DFT results

compound & space group & case & functional & remark & result \\
\hline
Cd6S2SeTe3 & #8 & - & DFT-PBEsol & - & volume 29.8 Å³ per atom \\
NbCoSi(001) surface & #129 & 18.5 Å thick layer & TM & - & electron work function 3.37 eV \\
Sn2Si2CGe3 & #35 & point defect P_C (next to 4 Sn), 25% P doping & DFT-r2SCAN & - & mean density of states in a window of roughly ±0.4 eV centred on EF 0.103 states/eV per atom \\
YNi4Ge & Cmmm & - & SG4 & - & volume 13.6 Å³ per atom \\
Cu2ZnSiSe2Te2 & #42 & point defect Te_Si[0], 32-atom simulation cell, with respect to the elemental phases & DFT-HSE06 & doubtful: it includes the strain energy of another functional's geometry & formation energy 2.51 eV \\
Sc2TaNbGe2(001) surface & #115 & 22.1 Å thick layer & vdW-DF-C09 & - & mean density of states in a window of roughly ±0.2 eV centred on EF 0.890 states/eV per atom \\
CaTi2O4 & #63 & point defect Al_Ti, 1 of 12 replaced & DFT-PBEsol & - & ΔE_sub 0.41 eV \\
CoFe(110) surface & #221 & 5.9 Å thick layer & DFT-r2SCAN & - & electron work function 4.90 eV \\
NbNi2Al5 & #12 & point defect Co_Ni, 1 of 8 replaced & DFT-r2SCAN & - & mean density of states in a window of roughly ±0.4 eV centred on EF 0.297 states/eV per atom \\
RuB(10-10) surface & #194 & 9.8 Å thick layer & DFT-r2SCAN & - & electron work function 5.08 eV \\
SrMoWS6 & #5 & - & r2SCAN0 & - & calculated bandgap energy 2.00 eV \\
LaSn & - & thin film exposing the (001) face, thickness ≈ 13 Å, Eu substituted for the outermost La & HSEsol & - & mean density of states in a window of roughly ±0.2 eV centred on EF 0.540 states/eV per atom; spin polarisation near the Fermi level -36.73 %; largest local spin magnetic moment μ_spin 7.039 μ_B \\